When the band of the torsion of OH bonded to Si (mixed with the bend of SeH bonded to Hf; one mode per cell) at the reacting site after the step O-HfCl3* + H2Se → O-HfCl2(SeH)* + HCl (earlier: HfCl4 binds at O-H and loses Cl as HCl) on (101) surface of α-cristobalite SiO<sub>2</sub> with 4.9 Q³ silanols/nm² (slab model with a cell area of 1.6 nm²) is calculated with DFT-PBEsol (remark: such values missed their lab check in r2SCAN+rVV10; the product may have lower forms; less sure, as it couples to atoms that were held), the harmonic wavenumber is 591 cm-1.
When the band of the symmetric C-H stretch of CH3 bonded to C (4 modes per cell) at the reacting site after the step Si-H* + Ir(acac)3 → Si-Ir(acac)2* + Hacac on H-saturated Si(100)-2×1 (two H per dimer, one on each Si) (slab model with a cell area of 1.2 nm²) is calculated with r²SCAN+rVV10 (remark: the product may have lower forms), the harmonic wavenumber (intensity-weighted mean) is 3019 cm-1, the anharmonic wavenumber (Morse estimate) is 2892 cm-1 and the harmonic wavenumber with D in place of H is 2171 cm-1.
We ran rev-vdW-DF2 on the band of the bend of OH bonded to two Hf (the highest in wavenumber of 5 such; one mode per cell) at the reacting site after the step O-H* + (O)2HfCl2* → (O)3HfCl* + HCl (earlier: HfCl4 binds at O-H and loses Cl as HCl, then the grafted group loses Cl as HCl to another O-H; one surface proton had also moved) on OH-terminated monoclinic HfO<sub>2</sub>(001) (7.6 bridging OH nm⁻²) (slab model with a cell area of 1.1 nm²) (remark: such values missed their lab check in r2SCAN+rVV10; the product may have lower forms) and found that its harmonic wavenumber is 1140 cm-1.